First-principles data

B3LYP-D4/C-PCM with 12 explicit outer waters predicts that aqueous [Ce(C2H4O7P2)(H2O)4]⁻ (roughly pentagonal bipyramidal, doublet, ligand bound by 3 phosphoryl O, protonated at alcohol O; ligand, in any protonation state: 1-hydroxyethane-1,1-diphosphonate) has a mean bond length from Ce to the ligand's phosphoryl O of 2.479 Å, a mean bond length from Ce to water of 2.586 Å, a number of hydrogen bonds donated to the outer waters of 7 and a number of hydrogen bonds accepted from the outer waters of 10.